First-principles data

Within LAK with a full core hole on r2SCAN geometries, an O atom (neighbours Ga at 1.92 Å (which has 4 O), Ga at 1.94 Å (4 O), Ga at 2.02 Å (4 O), Zn at 2.05 Å (4 O); 3.96 Å from the defect) at an O vacancy (charge +2; the missing O was bonded to 2 Ga and 1 Zn; nearest metals Ga at 2.0 Å, Ga at 2.1 Å, Zn at 2.5 Å, Ga at 3.3 Å and Ga at 3.4 Å) in a-Ga-Zn-O (cation ratio Ga:Zn = 1:1) (broadening of 1 eV, energy axis shifted so the ZnO peak matches experiment) (remark: not checked against measurements; a learned potential made the glass) is found to have an O K-edge XANES peak cross-section (only peak) of 1.41 Mb.
Within r2SCAN with half a core hole, an O atom (neighbours Zn at 1.97 Å (which has 4 O), Zn at 2.13 Å (5 O), In at 2.18 Å (6 O), In at 2.21 Å (5 O)) in a-InGaZnO$_4$ (cooling rate 3 K/ps) (defect-free, melt-quenched sample 8, broadened by 1 eV, energy scale aligned to the experimental peak of ZnO) (remark: not checked against measurements; a learned potential made the glass) is found to have a σ$_{peak}$ (O K-edge absorption, 1st of 3 peaks) of 1.30 Mb, a X-ray absorption cross-section σ at the 2nd of 3 O K-edge peaks of 0.70 Mb and a photoabsorption cross-section σ at the 3rd of 3 O K-edge peaks of 0.49 Mb.
An O atom (neighbours Zn at 1.85 Å (which has 4 O), Zn at 1.87 Å (4 O), Zn at 1.89 Å (4 O)) in a-In-Zn-O (cation ratio In:Zn = 1:3) (defect-free, melt-quenched sample 6, broadened by 1 eV, energy scale aligned to the experimental peak of ZnO) was studied in LAK with a full core hole on r2SCAN geometries (remark: not checked against measurements; a learned potential made the glass), where its σ$_{peak}$ (O K-edge absorption, 1st of 3 peaks) equals 0.95 Mb, its X-ray absorption cross-section σ at the 2nd of 3 O K-edge peaks equals 0.68 Mb and its photoabsorption cross-section σ at the 3rd of 3 O K-edge peaks equals 0.54 Mb.
An O atom (of a hydroxyl; neighbours In at 2.23 Å (which has 6 O), In at 2.26 Å (5 O), In at 2.40 Å (6 O); H at 0.984 Å; 0.98 Å from the defect) at interstitial H (charge +1; as a hydroxyl; nearest metals Ga at 2.5 Å, In at 2.6 Å, In at 2.6 Å, In at 2.8 Å and Zn at 3.2 Å) in amorphous In-Ga-Zn-O (In:Ga:Zn = 2:3:1) (broadening of 1 eV, energy axis shifted so the ZnO peak matches experiment) was studied in r2SCAN with half a core hole (remark: not checked against measurements; a learned potential made the glass; includes a lasting rearrangement of the glass), where its σ$_{peak}$ (O K-edge absorption, 1st of 2 peaks) equals 0.89 Mb and its X-ray absorption cross-section σ at the 2nd of 2 O K-edge peaks equals 1.63 Mb.
Within r2SCAN with a full core hole, an O atom (neighbours Zn at 1.96 Å (which has 5 O), Zn at 1.97 Å (4 O), In at 2.13 Å (6 O), In at 2.25 Å (6 O)) in a-In-Zn-O (cation ratio In:Zn = 1:2) (defect-free, melt-quenched sample 5, broadened by 1 eV, energy scale aligned to the experimental peak of ZnO) (remark: not checked against measurements; a learned potential made the glass) is found to have a σ$_{peak}$ (O K-edge absorption, 1st of 3 peaks) of 0.79 Mb, a X-ray absorption cross-section σ at the 2nd of 3 O K-edge peaks of 0.81 Mb and a photoabsorption cross-section σ at the 3rd of 3 O K-edge peaks of 0.70 Mb.
Within LAK with a full core hole on r2SCAN geometries, an O atom (neighbours Zn at 1.94 Å (which has 4 O), Zn at 1.98 Å (4 O), Zn at 2.02 Å (5 O), In at 2.13 Å (5 O)) in a-In-Zn-O (cation ratio In:Zn = 1:5) (defect-free, melt-quenched sample 2, broadened by 1 eV, energy scale aligned to the experimental peak of ZnO) (remark: not checked against measurements; a learned potential made the glass) is found to have a σ$_{peak}$ (O K-edge absorption, 1st of 3 peaks) of 0.95 Mb, a X-ray absorption cross-section σ at the 2nd of 3 O K-edge peaks of 0.87 Mb and a photoabsorption cross-section σ at the 3rd of 3 O K-edge peaks of 0.45 Mb.
Within r2SCAN with half a core hole, an O atom (neighbours Ga at 1.82 Å (which has 4 O), Ga at 2.06 Å (5 O), Zn at 2.06 Å (4 O), In at 2.25 Å (6 O)) in amorphous In-Ga-Zn-O (In:Ga:Zn = 2:2:1) (defect-free, melt-quenched sample 7, broadened by 1 eV, energy scale aligned to the experimental peak of ZnO) (remark: not checked against measurements; a learned potential made the glass) is found to have a σ$_{peak}$ (O K-edge absorption, 1st of 4 peaks) of 1.18 Mb, a X-ray absorption cross-section σ at the 2nd of 4 O K-edge peaks of 0.88 Mb, a photoabsorption cross-section σ at the 3rd of 4 O K-edge peaks of 0.79 Mb and an O K-edge XAS peak cross-section (peak 4 of 4) of 0.61 Mb.
An O atom (neighbours Ga at 1.85 Å (which has 5 O), Zn at 1.97 Å (4 O), In at 2.20 Å (6 O), In at 2.58 Å (6 O)) in amorphous In-Ga-Zn-O (In:Ga:Zn = 2:1:2) (defect-free, melt-quenched sample 6, broadened by 1 eV, energy scale aligned to the experimental peak of ZnO) was studied in r2SCAN with a full core hole (remark: not checked against measurements; a learned potential made the glass), where its σ$_{peak}$ (O K-edge absorption, 1st of 3 peaks) equals 1.07 Mb, its X-ray absorption cross-section σ at the 2nd of 3 O K-edge peaks equals 0.75 Mb and its photoabsorption cross-section σ at the 3rd of 3 O K-edge peaks equals 0.51 Mb.
An O atom (neighbours Ga at 1.83 Å (which has 4 O), Ga at 1.95 Å (5 O), In at 2.16 Å (6 O)) in amorphous In-Ga-Zn oxide (In:Ga:Zn = 2:1:1) (defect-free, quenched sample 8, 1 eV broadening, energy scale calibrated to ZnO's measured peak) was studied in LAK with a full core hole on r2SCAN geometries (remark: not checked against measurements; a learned potential made the glass), where its σ$_{peak}$ (O K-edge absorption, 1st of 3 peaks) equals 0.80 Mb, its X-ray absorption cross-section σ at the 2nd of 3 O K-edge peaks equals 0.90 Mb and its photoabsorption cross-section σ at the 3rd of 3 O K-edge peaks equals 0.35 Mb.
Within r2SCAN with a full core hole, an O atom (neighbours In at 2.03 Å (which has 4 O), In at 2.04 Å (4 O), In at 2.12 Å (6 O); 1.82 Å from the defect) at an O vacancy (charge +2; the missing O was bonded to 3 In and 1 Ga; nearest metals In at 2.3 Å, Ga at 2.4 Å, In at 2.5 Å, In at 3.2 Å and Ga at 3.5 Å) in a-In-Ga-O (cation ratio In:Ga = 2:1) (broadening of 1 eV, energy axis shifted so the ZnO peak matches experiment) (remark: not checked against measurements; a learned potential made the glass) is found to have a σ$_{peak}$ (O K-edge absorption, 1st of 3 peaks) of 1.15 Mb, a X-ray absorption cross-section σ at the 2nd of 3 O K-edge peaks of 0.69 Mb and a photoabsorption cross-section σ at the 3rd of 3 O K-edge peaks of 0.40 Mb.
Within r2SCAN with half a core hole, an O atom (of a hydroxyl; neighbours Ga at 1.89 Å (which has 5 O), In at 2.22 Å (6 O); H at 0.995 Å; 0.99 Å from the defect) at interstitial H (charge +1; as a hydroxyl; nearest metals Ga at 2.4 Å, Ga at 2.5 Å, In at 2.6 Å, In at 2.9 Å and In at 3.1 Å) in a-In-Ga-O (cation ratio In:Ga = 1:2) (broadening of 1 eV, energy axis shifted so the ZnO peak matches experiment) (remark: not checked against measurements; a learned potential made the glass) is found to have an O K-edge XANES peak cross-section (only peak) of 1.75 Mb.
Within r2SCAN with a full core hole, an O atom (neighbours Ga at 1.81 Å (which has 4 O), Ga at 1.89 Å (6 O), Zn at 2.05 Å (5 O)) in amorphous In-Ga-Zn oxide (In:Ga:Zn = 1:4:1) (defect-free, quenched sample 8, 1 eV broadening, energy scale calibrated to ZnO's measured peak) (remark: not checked against measurements; a learned potential made the glass) is found to have a σ$_{peak}$ (O K-edge absorption, 1st of 3 peaks) of 1.22 Mb, a X-ray absorption cross-section σ at the 2nd of 3 O K-edge peaks of 0.72 Mb and a photoabsorption cross-section σ at the 3rd of 3 O K-edge peaks of 0.50 Mb.